DFT results

NaAgCO₃ (C2/c)
functional: r2SCAN shifted to the HSE06 gap
index of refraction for b-polarized light (589 nm): 1.88
refractive index (589 nm, 29° from c): 1.91
refractive index at 589 nm in a direction 42° from the a axis: 1.94

Eu2SbH (P4/nmm)
functional: HSE06
calculated band gap: 0.36 eV